Simulation summary

At the rVV10 level, C$_6$H$_8$Cl$_2$N$_2$Ni in P2/c (at 6 GPa) shows a lowest zone-center optical phonon frequency (negative if imaginary) of -39.36 1/cm. At the EAM (force field) level, NiPt$_4$Fe$_5$ in P4/mmm shows a lowest zone-center optical phonon frequency (negative if imaginary) of 43.98 1/cm. At the rVV10 level, C$_2$H$_{12}$F$_6$N$_6$Ti in C2/m (at 8 GPa) shows a lowest zone-center optical phonon frequency (negative if imaginary) of 64.04 1/cm. At the PET-MAD-S 1.6+D3(BJ) (machine-learned potential) level, H$_3$CdSI$_3$ in P1 shows a lowest zone-center optical phonon frequency (negative if imaginary) of 26.29 1/cm.